| Compound | Symmetry | System | Functional | Remark | Result |
|---|---|---|---|---|---|
| lanthanum dititanate(110) surface | C2/m | 17.3 Å slab | r2SCAN | - | average distance from each atom to its closest neighbor 1.915 Å; height difference between the highest and lowest nuclei in the film 16.32 Å; shortest interatomic distance 1.787 Å |
| B1 iron(II) oxide | - | - | PBEsol+DMFT | - | max. long-lived d moment (PM state) 3.845 μ_B; maximum instantaneous local moment of a d shell 3.865 μ_B |
| Ba2PoMnO6(110) surface | Fm-3m | 8.7 Å slab | HSE06 | not the ground state; doubtful: it includes the strain energy of another functional's geometry | specific surface energy 1.13 J/m^2 |
| La2SnSe5(100) surface | Pbam | 4.0 Å slab | PBEsol | - | specific surface energy 0.51 J/m^2 |